As2F4 in Pnnm, no. 58; r²SCAN+D4; mean atomic volume: 17 Å³/atom
HfTl2O2F2 in Cmmm, no. 65; DFT-HSE06; mean atomic volume: 19 Å³/atom
NiSr8 in P-6m2, no. 187; DFT-r2SCAN; mean atomic volume: 50 Å³/atom
Mn2Gd2I in P-6m2, no. 187; r²SCAN+rVV10; mean atomic volume: 25 Å³/atom
In2CuLiSe4 in I-4, no. 82; DFT-r2SCAN; mean atomic volume: 25 Å³/atom
TlRbCsCl3 in I4/mmm, no. 139; DFT-r2SCAN; mean atomic volume: 31 Å³/atom
FeK2O3 in Cmcm, no. 63; DFT-r2SCAN; mean atomic volume: 18 Å³/atom
MgLi2B2F2 in R3m, no. 160; DFT-PBE; mean atomic volume: 10 Å³/atom
FeLiO2 in P-421m, no. 113; r²SCAN+U; mean atomic volume: 9 Å³/atom
Mn2InO4 in R3m; r²SCAN+U; mean atomic volume: 12 Å³/atom
Zr2CuCd in Fm-3m; DFT-PBE; mean atomic volume: 20 Å³/atom
NbS4 in C2, no. 5; HSEsol; mean atomic volume: 25 Å³/atom